First-principles data

Al 6-mer on monolayer hexagonal BN, not reacted with the substrate
functional: HSE06+D3(BJ)//r2SCAN+rVV10
remark: the same calculation in r2SCAN+rVV10 missed its lab check
energy of the heaped or upright form less the flat-lying form: -0.55 eV

Sb_3 on TiN(111) whose next N layer is fully replaced by NH, not reacted with the substrate
functional: PBEsol
remark: the same calculation in r2SCAN+rVV10 missed its lab check; an idealized termination
energy of the heaped or upright form less the flat-lying form: 0.22 eV